Simulation summary

GGA-PBEsol run on ZrTiSi2 (space group Pmn21), (100) surface, 7.4 Å film finished: E_surf = 2.09 J m⁻²
GGA-PBEsol run on ordered Cd0.5Hg0.5Te (space group P3m1), (11-20) slab, 6.9 Å thick layer finished: E_surf = 0.20 J m⁻²
r2SCAN meta-GGA run on Ti (space group P6/mmm), (0001) surface, 9.3 Å film finished: E_surf = 2.04 J m⁻² [experiment: Ti (phase not stated): mean surface energy 1.69 J/m² (at melting point)]
GGA-PBEsol run on MgCd3S2Te2 (space group R3m), (11-20) surface, 4.3 Å film finished: E_surf = 0.26 J m⁻²
PET-OMat-S (machine-learned potential) run on intermetallic Ta2Co (space group I4/mcm), (101) slab, 7.7 Å thick layer finished: E_surf = 2.61 J m⁻²
SevenNet-l3i5 (machine-learned potential) run on MgZn3O4 (space group P3m1), (11-20) surface, 6.6 Å film finished: E_surf = 0.99 J m⁻²
GGA-PBE run on GaInAsSb (space group R3m), (11-20) slab, 8.8 Å thick layer finished: E_surf = 0.29 J m⁻²
PBE+D3 run on GaAlNP (space group Cm), (010) surface, 3.5 Å film (remark: doubtful: it includes the strain energy of another functional's geometry) finished: E_surf = 0.76 J m⁻²
CHGNet 0.3.0+D3(BJ) (machine-learned potential) run on chalcopyrite magnesium silicon arsenide, (110) slab, 10.5 Å thick layer finished: E_surf = 0.67 J m⁻²
DFT-LDA run on intermetallic CoPt (space group R-3m), (11-20) slab, 6.6 Å thick layer finished: E_surf = 2.62 J m⁻²
PBE+D3(BJ) run on ordered Cs0.5Rb0.5H (space group R-3m), (11-20) slab, 6.6 Å thick layer finished: E_surf = 0.35 J m⁻²
MACE-MPA-0 (machine-learned potential) run on TiP-type HfAs, (11-20) slab, 5.6 Å thick layer finished: E_surf = 1.39 J m⁻²
GGA-PBE run on ordered PdSi0.5Ge0.5 (space group P21), (001) slab, 5.4 Å thick layer finished: E_surf = 0.68 J m⁻²
RPBE run on Al5N2P2As (space group R3m), (11-20) slab, 3.6 Å thick layer (remark: doubtful: it includes the strain energy of another functional's geometry) finished: E_surf = 0.21 J m⁻²
GGA-PBE run on intermetallic Ag2CuAl2 (space group C2/m), (001) slab, 4.6 Å thick layer finished: E_surf = 1.00 J m⁻²
DFT-LDA run on ordered ZnS0.75Se0.25 (space group Cm), (010) slab, 5.8 Å thick layer (remark: doubtful: it includes the strain energy of another functional's geometry) finished: E_surf = 0.59 J m⁻²